Calculated properties

| compound | symmetry | case | theory | remark | result |
|---|---|---|---|---|---|
| amorphous InGaZnO4 | - | O atom (bonded to 1 In, 1 Ga and 2 Zn; 3.09 Å from the defect) at an O vacancy holding two H (charge +2; as one H on metal and a hydroxyl; the missing O was bonded to 3 In; nearest metals In at 2.0 Å, In at 2.1 Å, In at 2.3 Å, Zn at 3.1 Å and In at 3.2 Å) | LAK on r2SCAN geometries | such values missed their lab check; a learned potential made the glass | ¹⁷O NMR quadrupolar coupling parameter C_Q 2.12 MHz |
| polar Pca2₁ phase of HfO2 with 6.25 cat.% Si | - | epitaxially strained to the (111) plane of the polar phase at +1% biaxial strain, in its own lowest-energy orientation, single Hf30Si2O64 SQS | r2SCAN+rVV10 | not checked against measurements | theoretical energy band gap (counting any defect levels) 4.90 eV |
| hexagonal ruthenium (Ru) | P63/mmc, no. 194 | ledge along [-12-10] characteristic of vicinal planes tilted towards (0001) from the (10-11) face, monolayer-high step on the unreconstructed (10-12) vicinal surface, 6.0 Å wide terraces with closely spaced top two planes, edge termination second lowest in PBEsol energy, with 7-fold coordinated Ru as its least coordinated atom | LDA on rescaled PBEsol geometries | such dipoles came out smaller than the few measured ones | step-edge dipole p_step per unit cell along the step (positive if the work function drops) 0.188 D |
| a-In–Ga–Zn–O with cation ratio In:Ga:Zn = 2:1:1 | - | O atom (bonded to 1 In and 2 Ga; 3.76 Å from the defect) at an O vacancy holding two H (charge +2; as one H on metal and a hydroxyl; the missing O was bonded to 4 In; nearest metals In at 2.0 Å, In at 2.3 Å, In at 2.4 Å, In at 2.7 Å and In at 3.6 Å) | DFT (r2SCAN) | not checked against measurements; a learned potential made the glass; without the cell's charged background, about 0.2 eV higher per unit of positive charge; with the core hole its sign may differ | initial-state ΔBE(O 1s) vs. the O mean in the defect-free film 0.23 eV; initial-state contribution to the O 1s binding energy shift, referenced to the same atom with no defect present 0.24 eV |
| the gas-phase reaction Ti(CF3)Cl3 → TiCl3 + CF3 | - | - | a collision-limit estimate on ωB97M-V//PBE0-D3(BJ) | not checked against measurements | log10(k∞,max/s⁻¹) at 200 °C -1.0; log10(k∞,max/s⁻¹) at 300 °C 2.5; log10(k∞,max/s⁻¹) at 400 °C 5.0 |
| gas-phase dissociative electron attachment e⁻ + AlCl2(OSiMe3) → AlCl2⁻ + OSiMe3 | - | - | ωB97M-V//ωB97X-D3(BJ) | not checked against measurements | thermodynamic threshold energy at 0 K 3.32 eV |
| amorphous In-Ga-Zn oxide (In:Ga:Zn = 5:1:6) | - | O atom (bonded to 1 In and 3 Zn at 1.95 to 2.13 Å), defect-free, quenched sample 1 | HSE06 on r2SCAN geometries | such values missed their lab check; a learned potential made the glass | ¹⁷O NMR quadrupolar coupling parameter C_Q -3.14 MHz |
| gas-phase ligand-exchange reaction PtCl2(CO)2 + Zn(C2H5)2 → Pt(C2H5)Cl(CO)2 + Zn(C2H5)Cl | - | - | ωB97M-V//ωB97X-D3(BJ) | not checked against measurements | singlet TS enthalpy relative to isolated reactants (T = 298 K) 20.7 kJ mol⁻¹ |
| 1,3-dimethylimidazol-2-ylidene adsorbed on bare Cu2O(111) | - | adsorbed without dissociation, 0.81/nm² | r2SCAN+rVV10 | at best metastable, as a reacted form is lower in r2SCAN+rVV10 | minimum C-Cu distance between adsorbate C and surface Cu 1.89 Å; largest C-N bond length change upon adsorption -0.010 Å |
| gas-phase dissociative electron attachment e⁻ + Si(nPr)(OMe)3 → Si(OMe)3 + nPr⁻ | - | - | PBE0-D3(BJ)//ωB97X-D3(BJ) | not checked against measurements | thermodynamic threshold energy at 0 K 4.00 eV |
| OH⁻-induced splitting of the Hf–O bond in a water-solvated hafnium silicate cluster (HfF3-OSi(OH)3) | - | extra explicit H2O: 3, etchant: 1 mol/L, reaction type: hydrolysis | ωB97M-V/C-PCM//B3LYP-D4 | this method missed its lab check; the change with temperature is unreliable; rough, as its top isn't a saddle; the metal has fewer neighbors than in many solids, so may react far more easily than its film; the metal may hold too few waters; ωB97M-V's barriers on metals are below measured ones; forms with a further bridge, which can be much lower, were left out | log10(k_Eyring/s⁻¹) per bond at 80 °C with 1 mol/L etchant 1.1 |
| unpassivated silicon (100) in the p(2×2) tilted-dimer structure | - | surface Si atom (bonded to 3 Si, and to Si of the adsorbate; 0.4 Å below the adsorbate-free surface's top heavy atom) beside reacted SiH2I2 (split into H2ISi (on Si) and I (on Si)), θ = 0.85 nm⁻² | r2SCAN on r2SCAN+rVV10 geometries | other products may be lower | ground-state partial charge on Si from Bader analysis 0.10 e; final-state partial charge on Si from Bader analysis, including the charge of the core hole -1.44 e |